Calculated properties

Within r2SCAN+rVV10, a TmAu(100)/ZnO(10-10) stack (remark: this method failed a lab check: work of separation) is found to have a work per unit area to separate the interface into two free surfaces of 2.92 J/m2. the a-SiO2–W interface was studied in r2SCAN meta-GGA (remark: a learned potential made the glass), where its eWF equals 4.24 eV, its vacuum work function of the separated metal slab equals 4.34 eV and its unrelaxed W_ad equals 1.81 J/m2.